Computed values

Within HSE, a vacancy of O next to interstitial H in HfSiO4 (I41/amd) (charge -2, spin 1/2, about C1 symmetry, nucleus: O with 1 Si at 1.62 Å and 2 Hf at 2.09 to 2.27 Å, 2.27 Å from the atom with the most spin) is found to have a net p spin on the atom (in its PAW sphere) of 0.014 electrons.

Within r²SCAN+rVV10, the reaction [C4H9S]* + Hf(NMe2)4 → NMe2* + [C4H9S]Hf(NMe2)3 (Hf(NMe2)4 = tetrakis(dimethylamido)hafnium) at a full inhibitor layer of butanethiol (bound by BuSH + OH* → C4H9S* + H2O; 3.3 per nm²), less one molecule per cell, on amorphous HfO2 with 6.7×10¹⁴ OH/cm² (1.19 nm² cell) (remark: not checked against measurements; in the adsorbed product the ligand only bridges to the surface; one patch of a glass that a learned potential made) is found to have a reaction energy (from the separated reactants to the adsorbed products) of -1.28 eV.

Within ωB97M(2)//PBE0-D3(BJ), the gas-phase reaction Nb(vinyl)Cl4 → NbCl4 + vinyl (remark: not checked against measurements) is found to have a bond dissociation enthalpy at 298 K of 202.5 kJ/mol.

The ligand transfer O* + TiF4 → O-TiF3* + F*, which hands F to a top Mo atom (originally bonded to 6 O) on adsorbate-free α-MoO3(010) (1.29 nm² cell) was studied in rev-vdW-DF2//r²SCAN+rVV10 (remark: not checked against measurements; a lower path may exist; the slab may be too thin), where its activation barrier (from the adsorbed state) equals 0.89 eV, its transition-state energy (relative to the separated reactants) equals 0.62 eV, its reverse barrier equals 0.07 eV and its overall barrier (largest rise from any state to a later one) equals 0.89 eV.